Formula; Symmetry; Case; Theory; Remark; Result
amorphous indium-zinc oxide (2:1 In:Zn); -; O atom (neighbours Zn at 1.93 Å (which has 4 O), Zn at 2.02 Å (4 O), Zn at 2.06 Å (4 O), In at 2.14 Å (5 O)), undefected host, quenched structure no. 8, broadening width 1 eV, energies corrected to reproduce the experimental peak in ZnO; r²SCAN with half a core hole; "not checked against measurements; a learned potential made the glass"; "cross section at the 1st of 3 maxima in the O K-edge NEXAFS spectrum 1.17 Mb; O K-edge XAS peak cross-section (peak 2 of 3) 1.21 Mb; O K-edge XAS peak height (absolute cross section, 3rd of 3 peaks) 0.47 Mb"
amorphous gallium-zinc oxide (1:1 Ga:Zn); -; "O atom (bonded to 2 Ga and 2 Zn; 3.92 Å from the defect) at an O vacancy holding two H (charge 0; as two H on metals; the missing O was bonded to 2 Ga and 1 Zn; nearest metals Ga at 1.8 Å, Ga at 1.9 Å, Zn at 2.4 Å, Zn at 2.6 Å and Ga at 3.4 Å)"; DFT (r2SCAN); "such values missed their lab check; a learned potential made the glass; includes a lasting rearrangement of the glass; the sign means little, as η is near 1"; "¹⁷O quadrupolar coupling constant C_Q -2.87 MHz; electric field gradient asymmetry parameter 0.98"
SiH4 adsorbed on the Si-terminated Mo3Si(110) surface pre-covered by 7.4 Br nm⁻²; -; A = 1.35 nm²; RPBE//rev-vdW-DF2; "the same calculation in rev-vdW-DF2 missed its lab check on clean surfaces; it binds differently on the clean surface"; weakening of adsorption relative to the clean surface (positive if weaker) 0.93 eV
Pt(CH2CHCH2)2 + HBr → Pt(CH2CHCH2)Br + CH3CHCH2 (gas-phase protonolysis); -; -; r²SCAN-D4//ωB97X-D3(BJ); the same calculation in ωB97M-V missed its lab check on transition metals' reaction enthalpies; ΔrH(298 K) -40.7 kJ/mol
ordered Ga0.75Al0.25P; P-43m; Li_i, ordered compound, μi set to the pure elements; rev-vdW-DF2 with HSE06 band edges; "a lower state may be missing; not checked against measurements"; "formation energy (EF = Eg/2) -0.21 eV; most stable charge state with the Fermi level at midgap 1 e"
clean gold (111) surface; -; reaction TiCl4 → TiCl3* + Cl* (dissociative adsorption), surface supercell of 1.16 nm²; r²SCAN+rVV10; -; "ZPE shift of the forward reaction barrier, from the adsorbed state -0.01 eV; change in the transition-state energy on including ZPE, versus separated reactants -0.01 eV; ΔE_ZPE of adsorption, prior to reaction 0.00 eV; ZPE(product) − ZPE(separated reactants) -0.01 eV"
NH2/H-terminated Si(100)-(2×1) (one of each per dimer, all NH2 on the same side of the dimer row); -; "C atom (in C2H4; bonded to 2 H and C, and to Si of the surface; one of 2 alike) of reacted C2H4 (inserted into a surface Si-Si bond), coverage = 0.85/nm2"; HSE06 ΔSCF on r²SCAN+rVV10 geometries; other products may be lower; EB(C 1s) (adsorbate-free surface E_vac = 0, calibrated to one experimental line) 288.40 eV
hydrolytic cleavage of the silicon–oxygen bond of the SiO2 model compound Si(OH)F2-OSiH3 by H2O in an aqueous medium; -; neat H₂O, associative path, 2 added explicit H₂O; DLPNO-CCSD(T)/CBS//B3LYP-D4 plus ωB97M-V/SMD solvation; this method missed its lab check; "ΔG‡(25 °C, largest rise from reactants or any earlier minimum) 61.4 kJ/mol; log10 of the pseudo-first-order Eyring rate constant per bond in s⁻¹ at 25 °C in pure water 2.0"
hydroxylated bixbyite Y2O3(111), with 3.1 bridging OH per nm²; -; reaction O-H* + TiCl4 → O-TiCl3* + HCl (first ligand exchange), 1.94 nm² cell; HSE06-D3(BJ)//r²SCAN+rVV10; "r2SCAN+rVV10 missed its lab check on barriers; a lower path may exist"; "ΔE‡ (from the adsorbed state) 0.83 eV; saddle-point energy relative to the separated reactants -2.73 eV; reverse barrier height with respect to the products in their adsorbed state 0.03 eV"
amorphous indium-zinc oxide (1:1 In:Zn); -; "O atom (bonded to 4 In; 3.27 Å from the defect) at an O vacancy (charge +2; the missing O was bonded to 3 In and 1 Zn; nearest metals In at 2.0 Å, Zn at 2.2 Å, In at 2.4 Å, In at 2.5 Å and In at 3.5 Å)"; DFT (r2SCAN); "such values missed their lab check; a learned potential made the glass"; "¹⁷O quadrupolar coupling constant C_Q -2.56 MHz; electric field gradient asymmetry parameter 0.46"
OH⁻ attack on cluster-modeled low-k organosilicate (Si(CH3)(OH)2-OSiH3) in water with Si-O bond rupture; -; microsolvated with 1 extra H2O, 1 mol·L⁻¹ etchant, associative (via adduct); PBE0-D3(BJ)/SMD//B3LYP-D4; "this method missed its lab check; with so few waters the separated reactants lie too high, so the etchant seems too reactive"; "Gibbs free energy of the reactant complex relative to the separated reactants at 25 °C -26.7 kJ/mol; activation free energy ΔG‡ from the isolated reactants to TS1 at 25 °C (H transfer with formation of the Si-O bond) 31.4 kJ/mol; Gibbs energy of the addition intermediate at 25 °C measured from the isolated reactants 7.4 kJ/mol; ΔG‡(TS2) with respect to the separated reactants for Si–O bond scission at 25 °C 10.8 kJ/mol; Gibbs free energy of the product complex relative to the separated reactants at 25 °C -31.7 kJ/mol"
gas-phase dissociation Co(CO)(NO)(PMe3) → Co(NO)(PMe3) + CO; -; -; r²SCAN-D4//ωB97X-D3(BJ); not checked against measurements; BDE at 0 K 2.22 eV
hafnium silicate (HfSiO4); I4_1/amd; Ti_Hf, net spin moment: 1 μB for charge +1, 0 μB for charge 0; DD-r²SCAN; such values missed their lab check; "effective harmonic phonon energy of the q = +1 potential energy curve in the +1/0 configuration coordinate diagram 33 meV; Franck–Condon shift dFC in charge state 0, from the geometry of charge state +1 1.67 eV; Huang–Rhys S of the final charge state 0 after a vertical transition at the geometry of charge state +1 43; effective harmonic phonon energy of the q = 0 potential energy curve in the +1/0 configuration coordinate diagram 35 meV; spectral width of the emission at T = 0 K (e⁻ capture, initial q = +1) 0.61 eV"
CoAl(001)/PbTiO3(001)/CoAl(001) capacitor (P4mm film, Co-terminated electrodes) under short-circuit boundary conditions; -; 16 cation planes thick, TiO2 bottom and PbO top terminations, CoAl electrodes in the CsCl structure coherently strained to the film, atomically sharp monodomain model, upward polarization (toward the top interface); PBEsol on r²SCAN+rVV10 geometries; "the same calculation in HSE06 missed its lab check; carriers spilled into the film in r2SCAN+rVV10, so barriers and fields reflect a pinned band edge, not the interface"; "Φn (P pointing away from the interface) 0.67 eV; n-type SBH (polarization into the interface) -0.20 eV; hole Schottky barrier height with polarization pointing away from the interface 0.98 eV; hole barrier height for polarization directed toward the interface 1.85 eV"
second transition state in the aqueous acid hydrolysis of the Si-O bond of Si(OH)3-OSiH3 (a cluster model of SiO2) by H3O⁺; -; "6 further explicit waters, etchant at 1 mol/L, associative path; at this point: Si-O breaks and 2 H transfers"; B3LYP-D4/C-PCM; -; "silicon–oxygen separation along the bond to the leaving group 1.959 Å; magnitude of the imaginary vibrational frequency 621 cm⁻¹"
amorphous In-Ga oxide (In:Ga = 3:1); -; "In atom (bonded to 6 O; to 7 O without the defect; 2.44 Å from the defect) at an O vacancy holding one H (charge +1; as H on metal; the missing O was bonded to 4 In; nearest metals In at 2.0 Å, In at 2.2 Å, In at 2.4 Å, In at 2.6 Å and In at 3.3 Å)"; DFT (r2SCAN); "not checked against measurements; a learned potential made the glass; without the cell's charged background, about 0.2 eV higher per unit of positive charge; with the core hole its sign may differ"; "initial-state In 1s core-level binding energy shift relative to the In average in the defect-free film 0.05 eV; change in the atom's initial-state In 1s binding energy on introducing the defect 0.19 eV"